Q: What does r2SCAN+rVV10 give for the reaction O-H* + SiH2(NEt2)2 → O-SiH2(NEt2)* + HNEt2 (first ligand exchange) on hydroxylated α-Al2O3(0001), with 15.3 bridging OH per nm² (1.37 nm² cell)?
A: The ZPE(TS) − ZPE(adsorbed state) is -0.09 eV, the ZPE contribution to the saddle-point energy relative to the separated reactants is -0.08 eV, the change in the pre-reaction adsorption energy on including ZPE is 0.01 eV and the ΔE_ZPE of the overall reaction, from separated reactants to separated products is 0.02 eV.

Q: What does r2SCAN+rVV10 give for the etch step (*N)3Si(NH2) + HF(g) + H2O(g) → (*N)3SiF + H2O(g) + NH3(g) (HF replacing NH2, with H2O as the proton's relay) on amorphous Si3N4 with 4.3 NH2 and 4.3 NH per nm² (at the Si that starts bonded to N at 1.73, N at 1.73, N at 1.79 and N at 1.79 Å, whose 1.73 Å bond breaks, 1.16 nm² cell) (remark: one patch of a glass that a learned potential made; one site of one small amorphous model; the saddle covers only a later part of the step; the surface is metastable, as it has a lower form)?
A: The zero-point vibrational energy (ZPVE) correction to the barrier height from the adsorbed state is 0.05 eV and the vibrational zero-point correction to the saddle-point energy relative to the infinitely separated reactants is 0.24 eV.

Q: What does r2SCAN+rVV10 give for the etch step (*O)3Si(OH) + HF(g) → (*O)2SiF(OH) + *OH (HF breaking the Si-O back bond) on amorphous SiO2 with 1.4 free OH per nm² (at the Si that starts bonded to O at 1.62, O at 1.63, O at 1.65 and O at 1.66 Å, whose 1.66 Å bond breaks, 1.45 nm² cell) (remark: one patch of a glass that a learned potential made; one site of one small amorphous model; the surface is metastable, as it has a lower form)?
A: The zero-point vibrational energy (ZPVE) correction to the barrier height from the adsorbed state is -0.05 eV, the vibrational zero-point correction to the saddle-point energy relative to the infinitely separated reactants is 0.02 eV, the ZPE(adsorbed reactant state) − ZPE(separated reactants) is 0.07 eV and the ΔZPE of reaction, from isolated reactants to product is 0.10 eV.

Task: estimate the r2SCAN+rVV10 result for the reaction GeH4(g) → GeH3* + H* (dissociative adsorption) at the two atoms of one dimer (bare Si and bare Si) on clean Si(001)-2×1 with one P atom just underneath the site (2.36 nm² surface cell).
Answer: ZPE(TS) − ZPE(adsorbed state) -0.02 eV, ZPE contribution to the saddle-point energy relative to the separated reactants 0.01 eV, change in the pre-reaction adsorption energy on including ZPE 0.02 eV and ΔZPE of reaction (separated reactants → product) 0.06 eV

Q: What does r2SCAN+rVV10 give for the reaction SiH2Cl* → SiHCl* + H* (decomposition of an adsorbed fragment; the group's H moves to a surface Si atom that is three or more bonds from its site, and its Si atom bonds to a surface Ge atom that is two bonds from its site) at the two atoms of one dimer (Si-SiH2Cl and Si-Cl) on otherwise clean Si(001)-2×1, with one Ge atom in the nearest like top site that isn't bonded to the site (2.36 nm² cell) (remark: a bare dimer is flat rather than buckled in some state; a structure isn't fully relaxed)?
A: The change in activation barrier due to zero-point energy is -0.11 eV.

Task: estimate the r2SCAN+rVV10 result for the reaction NH2* + H* → NH3(g) (recombinative desorption) at an adatom and the nearest rest atom (N-H and Ga-NH2) on otherwise H-capped (2×2) GaN(0001) bearing adatoms of nitrogen (1.05 nm² surface cell).
Answer: change in activation barrier due to zero-point energy -0.10 eV and ZPE contribution to the reaction energy, taken to the separated products -0.06 eV

Q: What does r2SCAN+rVV10 give for the reaction Cl* + H* → HCl(g) (recombinative desorption; both atoms leave one Ge atom) with both atoms from the first of two neighbouring top atoms that aren't dimerised (GeH-Cl and GeH-H) on H-terminated Si(001)-(2×1) except at the reaction site (2.36 nm² surface cell)?
A: The change in activation barrier due to zero-point energy is -0.11 eV and the ZPE contribution to the reaction energy, taken to the separated products is -0.06 eV.

Q: What does r2SCAN+rVV10 give for the etch step *Hf + *OH + HF(g) → *Hf-F + H2O(g) (HF turning OH into H2O) on hydroxylated monoclinic HfO2(-111) with terminal OH, bridging OH and H2O densities of 2.3, 2.3 and 2.3 nm⁻², respectively (1.31 nm² surface cell)?
A: The ΔE_ZPE for the barrier measured from the adsorbed state is -0.02 eV, the change in zero-point energy from the separated reactants to the transition state is 0.05 eV, the ZPE contribution to the adsorption energy of the unreacted adsorbed state is 0.08 eV and the zero-point contribution to the reaction energy with reactants and products both at infinite separation is -0.01 eV.

Q: What does r2SCAN+rVV10 give for the reaction H2S(g) → SH* + H* (dissociative adsorption; SH goes to the In atom and H to the P atom) at two bonded surface atoms (bare In and bare P) on clean (110) surface of InP (1.47 nm² supercell)?
A: The ZPE contribution to Ea (from the adsorbed state) is -0.09 eV, the ΔE_ZPE of the TS, referenced to infinitely separated reactants is -0.03 eV, the vibrational zero-point contribution to the adsorption energy ΔE_ads in the pre-reaction complex is 0.06 eV and the zero-point correction to the reaction energy (from the separated reactants to the product) is 0.05 eV.

Q: What does r2SCAN+rVV10 give for the etch step *La + *OH + HBr(g) → *La-Br + H2O(g) (HBr turning OH into H2O) on hydroxylated hexagonal La2O3(0001), with 10.0 OH per nm² (1.20 nm² surface cell) (remark: the saddle covers only a later part of the step; the saddle may be that of another motion; the surface has many forms, and lower ones may exist; the surface is metastable, as it has a lower form)?
A: The ΔZPE from the path's initial state to the transition state is 0.00 eV and the change in zero-point energy from the separated reactants to the transition state is 0.17 eV.

Q: What does r2SCAN+rVV10 give for the etch step (*Ge)2(*GeBr)GeBr → (*Ge)2GeBr2 + *Ge (Br moving from its neighbour; once the site has reacted with 1 Br2) on bare Ge(100), with buckled dimers (p(2×2)) (1.28 nm² cell) (remark: other bonds change too; the saddle covers only part of the step; the saddle may be that of another motion)?
A: The change in zero-point energy from initial state to transition state is -0.02 eV.

Q: What does r2SCAN+rVV10 give for the reaction H* + H* → H2(g) (recombinative desorption) at the two atoms of one dimer (Si-H and Si-H) on H-passivated Si0.75Ge0.25(001) with a 2×1 reconstruction (2.41 nm² surface cell) (remark: one random arrangement of the alloy)?
A: The change in activation barrier due to zero-point energy is -0.10 eV and the ZPE contribution to the reaction energy, taken to the separated products is -0.16 eV.

Task: estimate the r2SCAN+rVV10 result for the reaction aniline → NHPh* + H* (dissociative adsorption) on uncovered Cu(111) surface (0.88 nm² surface cell).
Answer: ZPE(TS) − ZPE(adsorbed state) -0.29 eV, ZPE contribution to the saddle-point energy relative to the separated reactants -0.25 eV, change in the pre-reaction adsorption energy on including ZPE 0.04 eV and ΔZPE of reaction (separated reactants → product) -0.17 eV

Q: What does r2SCAN+rVV10 give for the reaction O-H* + O-Hf(C5H5)(NMe2)2* → (O)2Hf(C5H5)(NMe2)* + HNMe2 (later ligand exchange; following O-H* + HfCp(NMe2)3 → O-Hf(C5H5)(NMe2)2* + HNMe2; the grafted Hf is bonded to two O of the surface) on hydroxylated monoclinic ZrO2(-111), with 4.5 bridging OH per nm² (1.33 nm² cell)?
A: The change in activation barrier due to zero-point energy is -0.08 eV and the ZPE contribution to the reaction energy, taken to the separated products is -0.01 eV.

Q: What does r2SCAN+rVV10 give for the ligand transfer F* + GeCl4 → Cl* + GeFCl3, which hands Cl to a top In atom (originally bonded to 6 F) on InF3(01-12) (1.17 nm² surface cell)?
A: The ΔE_ZPE for the barrier measured from the adsorbed state is -0.02 eV, the change in zero-point energy from the separated reactants to the transition state is 0.01 eV, the ZPE contribution to the adsorption energy of the unreacted adsorbed state is 0.03 eV and the zero-point contribution to the reaction energy with reactants and products both at infinite separation is 0.00 eV.

Q: What does r2SCAN+rVV10 give for the reaction GeH4(g) → GeH3* + H* (dissociative adsorption) at the two atoms of one dimer (bare Si and bare Si) on clean Si(001)-2×1 with one As atom just underneath the site (2.36 nm² surface cell)?
A: The ZPE(TS) − ZPE(adsorbed state) is -0.03 eV, the ZPE contribution to the saddle-point energy relative to the separated reactants is 0.00 eV, the change in the pre-reaction adsorption energy on including ZPE is 0.03 eV and the ΔZPE of reaction (separated reactants → product) is 0.06 eV.